First-principles data

Compound, Symmetry, System, Method, Remark, Highest Γ-point phonon frequency [1/cm]
SiTeO₄, Cmmm, -, SevenNet-l3i5 (machine-learned potential), without LO-TO splitting, 746
InWO₃, Pm3̄m, uniaxial strain ε = -1.5% along [001], PET-OMat-S (machine-learned potential), without LO-TO splitting, 549
HfGe₂Si₃N₈, Pm, -, MACE-MPA-0 (machine-learned potential), without LO-TO splitting, 947
Be₃ZnO₃S, Pm, -, SevenNet-0 (machine-learned potential), without LO-TO splitting, 883